Calculated properties

| Formula | Space group | Method | Result |
|---|---|---|---|
| rhombohedral Ag₃Sc₃ZrTe₈ | R3̄m, no. 166 | r2SCAN+rVV10 | splitting of the top two valence bands 0.00 eV |
| Cs8CmO6 | P-1 | r2SCAN+rVV10 | minimum Cm–O interatomic distance 2.13 angstrom; Cs–O nearest-neighbor distance 2.60 angstrom |
| La4Mg7Ge6 | C2/m | r²SCAN | volume scaling exponent of the magnetic moment 1.22; bulk modulus 60.8 GPa |
| Nb3V3Pt2 | Pmm2 | r²SCAN | net spin magnetic moment including spin–orbit interaction 0.49 μB per formula unit |
| tetragonal Y₄Ir₃Ga₁₆ | P4/mmm, no. 123 | r²SCAN | mean Bader atomic volume of yttrium 15.4 Å3; mean Bader atomic volume of iridium 23.1 Å3; mean Bader atomic volume of gallium 17.8 Å3 |
| cubic Cu₆FeSnS₈ | F4̄3m, no. 216 | r²SCAN | mean net atomic charge of Cu from Bader analysis 0.62 e; mean net atomic charge of Fe from Bader analysis 1.18 e; mean net atomic charge of Sn from Bader analysis 1.55 e; mean net atomic charge of S from Bader analysis -0.81 e |
| Zn2In2Sn | P2/m | r²SCAN | V/N 22 Å³ per atom |
| orthorhombic Rb₂VO(P₂O₇) | P2₁2₁2₁, no. 19 | r2SCAN+U | bulk-to-shear modulus ratio 1.80; P-wave velocity VP 4.24 km/s; shear-wave speed cs 2.40 km/s; Debye velocity 2.67 km/s; θD 314 K; minimum lattice thermal conductivity 0.79 W/(m·K) |